Calculations on cubic Ca3Ni6Sn2 in No. 229 with r²SCAN yield a nearest neighbours (Ni–Sn) of 2.55 Å and a nearest neighbours (Ca–Ni) of 2.81 Å. Calculations on tetragonal TlInSe2(100)/α-SrUO4(01-12) with r²SCAN+rVV10 with HSE06 band edges yield a conduction offset (film less substrate) of -0.39 eV. Calculations on tetragonal MgBeS2 in No. 122 with r²SCAN yield a largest Pockels coefficient of 0.33 pm/V, a largest n3r of 3.03 pm/V and a largest n3r over the permittivity along the field of 0.42 pm/V. With r²SCAN+SOC, we obtain for Ti2FeRhSb2 in R3m a magnetic anisotropy energy of -0.14 meV per magnetic atom. With HSE06, we obtain for the divacancy in diamond-cubic germanium in No. 227 a binding energy (positive if they attract) (Fermi level at mid-gap) of 1.36 eV and a binding energy (positive if they attract) (Fermi level at the conduction band's bottom) of 0.60 eV. With r²SCAN+SOC, we obtain for electron carriers in trigonal GeAs4Te7 in No. 164 (remark: The undoped crystal's own electrons and holes change the coefficient by 10 μV/K or more up to 10¹⁸ per cm³ at 300 K, up to 10¹⁹ at 600 K and up to 10²⁰ at 900 K, and the second set's often at heavier doping and lower temperature too. Those values, of which some even have their sign reversed, hang on the gap, and on giving electrons and holes the same relaxation time. r2SCAN usually makes a gap too narrow) a Seebeck coefficient at 300 K (doping 1e+19 per cm³) of -170 μV/K and a Seebeck coefficient at 300 K (doping 1e+21 per cm³) of -39 μV/K. Calculations on tetragonal MgCrAu6 in No. 123 with r²SCAN+SOC yield an orbital moments (spins along a, Cr) of -0.026 μB. Calculations on the 193Ir Mössbauer effect in tetragonal LaYIr4Si4 in No. 123 with r²SCAN yield a quadrupole splitting (Ir) of -0.81 mm/s, a field gradient Vzz (Ir) of -5.27 ×10²¹ V/m² and a field gradient's asymmetry (Ir) of 0.05. With G0W0 from r²SCAN, we obtain for chalcopyrite AgInS2 in I-42d (on the r2SCAN structure) a calculated least direct gap of 1.71 eV. In the lab, AgInS2 (I-42d) shows a band gap of 1.88 eV (chalcopyrite, 300 K, direct). Calculations on p-type conduction in trigonal Bi4GeTe6S in No. 164 with r²SCAN+SOC (remark: The undoped crystal's own electrons and holes change the coefficient by 10 μV/K or more up to 10¹⁹ per cm³ at 300 K, up to 10²⁰ at 600 K and up to 10²⁰ at 900 K, and the second set's often at heavier doping and lower temperature too. Those values, of which some even have their sign reversed, hang on the gap, and on giving electrons and holes the same relaxation time. r2SCAN can close a real gap. HSE06 gives these bands a gap of 0.06 eV) yield a highest power factor over relaxation time (300 K) of 8.7 ×10¹⁰ W/(m K² s), a highest power factor over relaxation time (600 K) of 12 ×10¹⁰ W/(m K² s) and a highest power factor over relaxation time (900 K) of 14 ×10¹⁰ W/(m K² s). Calculations on tetragonal Co5Al4Si in No. 123 with r²SCAN+SOC yield an orbital moments (spins along c, Si) of -0.003 μB and an orbital moments (spins along a, Si) of -0.002 μB. Calculations on tetragonal Ni4Rh4Pt in No. 139 with r²SCAN yield a field gradient Vzz (Pt) of 6.94 ×10²¹ V/m² and a field gradient's asymmetry (Pt) of 0.00. Calculations on Sc5ZrC4 in C2/m with r²SCAN yield a formation energy of -0.7 eV/atom. With r²SCAN, we obtain for Sc5Ga2Si in I4/mcm a Curie temperature of 30 K. Calculations on orthorhombic HgCd2S3 in No. 36 with r²SCAN+rVV10 yield a rms displacement at 298 K (Hg, a) of 0.170 Å, a rms displacement at 298 K (Hg, b) of 0.177 Å, a rms displacement at 298 K (Hg, c) of 0.182 Å, a rms displacement at 298 K (Cd, a) of 0.142 Å, a rms displacement at 298 K (Cd, b) of 0.141 Å and a rms displacement at 298 K (Cd, c) of 0.146 Å. With r²SCAN, we obtain for rhombohedral BaAl2Sb2O7 in No. 155 a rms displacement at 298 K (Ba, c) of 0.102 Å, a rms displacement at 298 K (Ba, perpendicular to c) of 0.113 Å, a rms displacement at 298 K (Al, c) of 0.102 Å, a rms displacement at 298 K (Al, perpendicular to c) of 0.087 Å, a rms displacement at 298 K (Sb, c) of 0.096 Å and a rms displacement at 298 K (Sb, perpendicular to c) of 0.096 Å. Calculations on monoclinic Cu2ZnSiSe2S2 in No. 5 with r²SCAN yield a rms displacement along one axis at 298 K (Cu) of 0.122 Å, a rms displacement along one axis at 298 K (Zn) of 0.108 Å, a rms displacement along one axis at 298 K (Si) of 0.083 Å, a rms displacement along one axis at 298 K (Se) of 0.090 Å and a rms displacement along one axis at 298 K (S) of 0.090 Å. Calculations on rhombohedral Sc4Co3 in No. 166 with r²SCAN+SOC yield a magnetic anisotropy constant of 0.0021 MJ/m³ and a magnetic anisotropy energy of 0.0005 meV per magnetic atom. Calculations on hexagonal TiIr3B4 in No. 176 with r²SCAN yield a field gradient Vzz (Ir) of 11.1 ×10²¹ V/m² and a field gradient's asymmetry (Ir) of 0.97. Calculations on lanthanum hafnium oxide pyrochlore with r²SCAN yield a hole polaron mass of 2.8 m_e. With r²SCAN, we obtain for tetragonal La2Rh3IrP4 in No. 115 a field gradient Vzz (Ir) of -18.0 ×10²¹ V/m² and a field gradient's asymmetry (Ir) of 0.00. With r²SCAN, we obtain for the 197Au Mössbauer effect in orthorhombic Pt3Au2Ga8 in No. 65 a quadrupole splitting (Au) of 0.85 mm/s, a field gradient Vzz (Au) of 7.96 ×10²¹ V/m² and a field gradient's asymmetry (Au) of 0.13. With r²SCAN+SOC, we obtain for hexagonal LaCo3Zn2 in No. 191 an orbital moments (spins along c, La) of -0.012 μB, an orbital moments (spins along c, Zn) of 0.000 μB, an orbital moments (spins along a, La) of -0.020 μB and an orbital moments (spins along a, Zn) of -0.002 μB. With r²SCAN, we obtain for monoclinic PdV2O6 in No. 15 an electron polaron mass of 3.7 m_e. Calculations on tetragonal BaMnIrP2 in No. 119 with r²SCAN yield a field gradient Vzz (Mn) of 1.63 ×10²¹ V/m². With HSE06+SOC, we obtain for electron carriers in monoclinic Nb2NiSe2S4 in No. 12 a Seebeck coefficient at 600 K (doping 1e+18 per cm³) of -6 μV/K, a Seebeck coefficient at 600 K (doping 1e+19 per cm³) of -6 μV/K and a Seebeck coefficient at 600 K (doping 1e+21 per cm³) of -3 μV/K. With HSE06+SOC, we obtain for p-type conduction in tetragonal CuIn2AsS2 in No. 119 a highest power factor over relaxation time (with a coefficient of at least 100 microvolt per K, 300 K) of 15 ×10¹⁰ W/(m K² s). With r²SCAN with HSE06 band edges, we obtain for antisite lanthanum on the niobium sublattice in monoclinic Ca2LaNbO6 in No. 7 (in the growth that favours it most) a formation energy with Fermi level in mid gap of 2.60 eV. Calculations on orthorhombic CrNi5 in No. 38 with r²SCAN yield a mean Bader basin volume (Cr) of 10.0 Å³ and a mean Bader basin volume (Ni) of 11.1 Å³. With r²SCAN with HSE06 band edges, we obtain for the nitrogen self-interstitial in monoclinic ordered Ga0.75Al0.25N in No. 6 (remark: further charges may be stable) a transition level above valence band (+3/+2) of 0.22 eV and a transition level above valence band (+2/+1) of 0.27 eV. With r²SCAN+rVV10, we obtain for La6Ir2AuTe3 in C2/m a quadrupole coupling size (Au) of 81.7 MHz and a highest NQR line (Au) of 42.9 MHz. With r²SCAN, we obtain for the 193Ir Mössbauer spectrum of LaRhIrGa2 in I-4m2 a quadrupole splitting (Ir) of 1.51 mm/s, a field gradient Vzz (Ir) of 9.78 ×10²¹ V/m² and a field gradient's asymmetry (Ir) of 0.00.